Calculated properties

formula; system; theory; remark; SAM formation energy per molecule vs the unfunctionalized surface and gas-phase precursor (negative if exothermic) [eV]; reaction energy per unit area relative to the uncoated surface and gas-phase molecules (negative = favorable) [eV/nm²]
pristine α-Al₂O₃(0001); ordered monolayer of the sulfonic acid C18H38O3S (R-SO3H → RSO3* + H*, R = octadecyl, H* on a surface anion), surface density 3.41 molecules per nm², 2 in each cell; rev-vdW-DF2; not checked against measurements; -4.36; -14.8